DFT results

Formula & Symmetry & Case & Method & Remark & Result \\
\hline
amorphous phase of In-Ga-Zn-O with 2:3:1 cation stoichiometry & - & Zn atom (bonded to 4 O at 1.94 to 2.10 Å), quenched structure 4, no defects & LAK on r²SCAN geometries & such values missed their lab check; a learned potential made the glass & electric quadrupole interaction constant C_Q(⁶⁷Zn) 21.7 MHz \\
CuAu-I ordered In$_{0.5}$Ga$_{0.5}$As & - & Pd hopping between interstitial positions, an ordered alloy, path: the lowest for long-range travel within one plane, charge 0 & PBEsol & a rival form or path lies close; not checked against measurements & volume of migration, defined as +∂E$_{m}$/∂p 4.0 Å3; strain derivative of the migration barrier for biaxial strain in the (001) plane (tensile positive) -3 meV/%; change in migration energy per percent tensile strain, uniaxial stress along [100] of the tetragonal cell -1 meV/% \\
InP & F$\bar{4}$3m & ordered alloy with Sb substituting for 1 of 8 P atoms, neutral In$_{8}$P$_{7}$Sb supercell, space group F$\bar{4}$3m, uniaxial tension along [111], all other stress components relaxed & PBEsol & not checked against measurements; earlier instabilities weren't tested & ideal tensile strength (first maximum of the true stress) 11.2 GPa; engineering strain corresponding to the ideal tensile strength 16.4 %; solute-induced relative change in the host's ideal strength in tension -10.7 % \\
monoclinic HfO$_{2}$ & - & Lu$_\text{Hf}$–F$_\text{O}$ center, charge -1, spin 1/2, on the O site with 3 Hf at a mean 2.08 Å, about C1 symmetry, nucleus: F with 2 Hf at 2.16 to 2.22 Å, 1 Lu at 2.23 Å and 1 O at 2.48 Å, part of the defect, 2.16 Å from the atom with the most spin & PBEsol on HSE06 geometries & - & atomic spin population (Voronoi partitioning) 0.009 electrons \\
transition state of the gas-phase silylation Ir(EtCp)(CO)2 + SiH4 → Ir(SiH3)(CO)2 + EtCpH & - & singlet path, step 2 of 2; EtCpH: 1-ethylcyclopentadiene & ωB97X-D3(BJ) & - & r_H–C (bond formed during the reaction) 1.55 Å; Mayer bond order of the new H–C bond made by the reaction 0.40 \\
amorphous In-Ga-O with In:Ga = 1:2 & - & O atom (bonded to 1 In and 3 Ga; 2.72 Å from the defect) at an O vacancy holding two H (charge 0; as two H on metals; the missing O was bonded to 2 In and 1 Ga; nearest metals Ga at 1.9 Å, Ga at 2.7 Å, In at 2.9 Å, Ga at 3.2 Å and In at 3.3 Å) & LAK on r²SCAN geometries & such values missed their lab check; a learned potential made the glass & NQCC C_Q for ¹⁷O 2.64 MHz \\
Re & P6$_{3}$/mmc & tensile loading in the [0001] direction, uniaxial stress state & r2SCAN & not checked against measurements; in r2SCAN the structure is unstable, or nearly so, even before it's strained; earlier instabilities weren't tested & engineering strain corresponding to the ideal tensile strength 20 % \\
hydroxylated α-Al2O3(0001), with 15.3 bridging OH per nm², then modified (added HF: 0.7 per nm²) & - & recoil ejection of F from the surface, PKA: F with 2 F–Al bonds to the surface, depth from topmost atom: 3.22 Å, direction: outward normal, cell: 1.37 nm², temperature: 0 K & HSE06 on r²SCAN geometries & not checked against measurements & energy cost of removing a neutral fluorine atom with all atomic positions fixed 7.45 eV \\
zinc blende GaN with Li on 4.17% of the cation sites and Hf on 8.33% of the cation sites & - & stress-free, one quasi-random Ga42Hf4Li2N48 cell & r²SCAN+rVV10 & - & cell volume normalised by the number of cation sites 23.26 Å3 \\
perovskite SrZrO$_{3}$ with 2 Ga substituting for Zr and 1 O vacancy per 8 formula units & - & putative ground state (lowest found), stress-free, Amm2, pseudocubic a ≤ b ≤ c, single domain at 0 K, constant-strain (clamped) response & r²SCAN+rVV10 with PBEsol's Born charges and ε∞ & not checked against measurements; the cell is polar, so this may be a frozen ferroelectric's response & c-axis relative permittivity between −1 and +1 MV/cm 33.6; induced polarisation along the c axis at 1 MV/cm 2.89 μC cm⁻²; c-axis energy storage density (ESD) at 1 MV/cm 1.44 J/cm³ \\
zinc-blende Si$_{0.5}$Ge$_{0.5}$ & - & Cd$_\text{Si}$, an ordered alloy, charge 0, spin 1, about C3v symmetry, nucleus: Cd with 4 Ge at 2.50 to 2.60 Å, part of the defect, 2.6 Å from the atom with the most spin & r²SCAN on HSE06 geometries & the ground state is unsure; probably depends on the cell's size; the isotropic part lacks core polarization & ¹¹¹Cd isotropic hyperfine coupling constant 105 MHz; ¹¹¹Cd dipolar hyperfine constant A$_{dip}$ (A∥ = A$_{iso}$ + 2A_dip) 24.8 MHz \\
amorphous In-Zn oxide (In:Zn = 5:1) & - & O atom (of a hydroxyl; neighbours Zn at 2.01 Å (which has 4 O), In at 2.17 Å (5 O); H at 0.968 Å; 0.97 Å from the defect) at interstitial H (charge +1; as a hydroxyl; nearest metals Zn at 2.4 Å, In at 2.7 Å, In at 2.8 Å, In at 3.0 Å and In at 3.5 Å) & HSE06 on r²SCAN geometries & such values missed their lab check; a learned potential made the glass & NQCC C_Q for ¹⁷O -5.83 MHz; quadrupolar asymmetry parameter η$_{Q}$ 0.52 \\